IrCu₂Al₄ (Cmmm) / DFT-HSE06 / density of states N(E) averaged over approximately EF ± 0.4 eV 0.187 states/eV per atom / shear modulus (VRH average) 90.50 GPa / E_VRH 224.3 GPa / Poisson's ratio νH in the Hill approximation 0.239
AuAg₂In (P3̄m1) / DFT-r2SCAN (remark: doubtful) / density of states N(E) averaged over approximately EF ± 0.4 eV 0.263 states/eV per atom
TiNbAl6 (C2/m), neutral Al vacancy (next to 8 Al, 2 Nb and 2 Ti), 24-atom cell / DFT-PBEsol / density of states N(E) averaged over approximately EF ± 0.4 eV 0.491 states/eV per atom
MoNiP (P-62m) / DFT-r2SCAN / density of states N(E) averaged over approximately EF ± 0.4 eV 0.627 states/eV per atom
Mn₆Cu₅AuGa₆ (P6̄2m), far pair / DFT (LDA) / density of states N(E) averaged over approximately EF ± 0.4 eV 0.624 states/eV per atom / spin polarization around the Fermi energy -32.20 % / net magnetic moment of the simulation cell (spin only) 33.14 μ_B / maximum atom-resolved spin moment 2.707 μ_B
SrLa₂Bi₉ (P4/mmm), Laᵢ×, 24-atom cell / r2SCAN+SOC (remark: doubtful) / density of states N(E) averaged over approximately EF ± 0.4 eV 0.511 states/eV per atom
Ta₂NbCN₂ (P3m1) / MS-PBEl / density of states N(E) averaged over approximately EF ± 0.4 eV 0.404 states/eV per atom
Ba₂Pd₄SbBi₃ (C222), Pt_{Pd} (site 2 of 3), 1 in 12 / DFT-PBEsol / density of states N(E) averaged over approximately EF ± 0.4 eV 0.518 states/eV per atom
Cu3AsS4 (I-42m) / TM / density of states N(E) averaged over approximately EF ± 0.4 eV 0.201 states/eV per atom
Ag17PdZn2Al4 (I4mm) / DFT-HSE06 / density of states N(E) averaged over approximately EF ± 0.4 eV 0.263 states/eV per atom
Hf₅Ti₂C₇ (C2/m), P_{C} (site 2 of 4), 1 in 21 / DFT-PBEsol / density of states N(E) averaged over approximately EF ± 0.4 eV 0.154 states/eV per atom
W5Mo2C7 (P-6m2), Zr substituting for W (site 1 of 3), 20% Zr / rSCAN / density of states N(E) averaged over approximately EF ± 0.4 eV 0.300 states/eV per atom
Cu₃Al (P6₃/mmc), Al_{Cu}×, 24-atom cell / DFT-r2SCAN / density of states N(E) averaged over approximately EF ± 0.4 eV 0.284 states/eV per atom
Mn₂Fe₄Ga₂C (P4/mmm), Pb_{Ga}, 12.5% Pb / r2SCAN+rVV10 / density of states N(E) averaged over approximately EF ± 0.4 eV 0.565 states/eV per atom / spin polarization around the Fermi energy -32.21 % / net magnetic moment of the simulation cell (spin only) 65.81 μ_B / maximum atom-resolved spin moment 3.075 μ_B
SrW₄O₁₂ (Im3̄m), Oᵢ×, 34-atom cell / DFT-PBEsol / density of states N(E) averaged over approximately EF ± 0.4 eV 0.368 states/eV per atom
TiAl3 (R-3m), neutral Ti vacancy, 36-atom cell / TM / density of states N(E) averaged over approximately EF ± 0.4 eV 0.548 states/eV per atom
Y₃AgGa₁₂ (P4/mmm), V_{Y}× (site 1 of 2), 32-atom cell / DFT-PBEsol / density of states N(E) averaged over approximately EF ± 0.4 eV 0.389 states/eV per atom
Rh₄CuAl₃ (Pmmm) / MGGAC / density of states N(E) averaged over approximately EF ± 0.4 eV 0.378 states/eV per atom
Y9Al3S2O (P-3m1) / DFT-PBEsol / density of states N(E) averaged over approximately EF ± 0.4 eV 0.594 states/eV per atom / shear modulus (VRH average) 43.62 GPa / E_VRH 110.3 GPa / ω_max(Γ) of the simulation cell 437.8 cm⁻¹ / Poisson's ratio νH in the Hill approximation 0.264 / polycrystalline longitudinal elastic wave velocity vl 5.549 km/s
Pt₃In (C2/m), V_{Pt}× (site 1 of 3), 32-atom cell / DFT-r2SCAN / density of states N(E) averaged over approximately EF ± 0.4 eV 0.522 states/eV per atom
Y₂PTe (R3m) / AM05 / density of states N(E) averaged over approximately EF ± 0.4 eV 0.437 states/eV per atom
palladium triphosphide (Im3̄) / r2SCAN+rVV10 / density of states N(E) averaged over approximately EF ± 0.4 eV 0.380 states/eV per atom
Y₇Au₂Te₂ (Imm2), Cl_{Te} (8-fold site), 1 in 6 / DFT-PBEsol / density of states N(E) averaged over approximately EF ± 0.4 eV 0.971 states/eV per atom
Pd₃Cu₃Sn₂ (Pmm2) / DFT-r2SCAN / density of states N(E) averaged over approximately EF ± 0.4 eV 0.344 states/eV per atom